Calculated properties

Sb on Si's site next to interstitial C in diamond cubic Si (Fd-3m) (charge 0, spin 1/2, about Cs symmetry, nucleus: Sb with 4 Si at 2.57 to 2.67 Å, part of the defect, 3.29 Å from the atom with the most spin) was studied in HSE06 (remark: the isotropic part lacks core polarization), where its smallest-magnitude principal value of the ¹²¹Sb hyperfine tensor equals 484 MHz, its ¹²¹Sb HFC tensor principal value (intermediate in magnitude) equals 555 MHz and its ¹²¹Sb HFC tensor principal component (largest in magnitude) equals 577 MHz.
Antimony incorporated on the gallium sublattice (SbGa) in InGaZnO<sub>4</sub> (P2/m) (Ga and Zn ordered in rows, charge +1, spin 1/2, about Cs symmetry, nucleus: Sb with 5 O at 1.94 to 2.15 Å, part of the defect and with the most spin) was studied in HSE06 (remark: this charge is never the stable one; the isotropic part lacks core polarization), where its smallest-magnitude principal value of the ¹²¹Sb hyperfine tensor equals 10708 MHz, its ¹²¹Sb HFC tensor principal value (intermediate in magnitude) equals 10741 MHz and its ¹²¹Sb HFC tensor principal component (largest in magnitude) equals 10967 MHz.
Within HSE06, antimony incorporated on the silicon sublattice (SbSi) in beta-Si<sub>3</sub>N<sub>4</sub> (P6<sub>3</sub>/m) (charge 0, spin 1/2, about Cs symmetry, nucleus: Sb with 4 N at 1.99 to 2.03 Å, part of the defect and with the most spin) (remark: this charge is never the stable one; the isotropic part lacks core polarization) is found to have a smallest-magnitude principal value of the ¹²¹Sb hyperfine tensor of 9760 MHz, a ¹²¹Sb HFC tensor principal value (intermediate in magnitude) of 9837 MHz and a ¹²¹Sb HFC tensor principal component (largest in magnitude) of 10196 MHz.